Computed values

compound, system, functional, remark, segregation energy from a substitutional site in bulk Ru (negative if bound) [eV]
Ta-doped (11-21)[1-100] symmetric tilt GB in hcp Ru, "substituting for Ru 1.9 Å from the boundary plane, one solute atom per 0.84 nm²", r2SCAN, this method missed its lab check, -0.20